DFT results

Within r²SCAN + T-matrix and Boltzmann transport, Ca on Si's site in 3C-SiC (F-43m) (charge -1, 1 unpaired electron, no free-carrier scattering, 1e20 defects/cm³) (remark: this method missed its lab check on dopants that give free carriers; leaves out scattering by the defect's spin or reorientation) is found to have a mean phonon-defect scattering rate from the mass change alone (2 THz) of 0.012 ns⁻¹, a mean phonon-defect scattering rate from the mass change alone (3 THz) of 0.071 ns⁻¹, a mean phonon-defect scattering rate from the mass change alone (4 THz) of 0.27 ns⁻¹, a mean phonon-defect scattering rate from the mass change alone (6 THz) of 2.3 ns⁻¹, a mean phonon-defect scattering rate from the mass change alone (8 THz) of 17 ns⁻¹ and a mean phonon-defect scattering rate from the mass change alone (12 THz) of 20 ns⁻¹.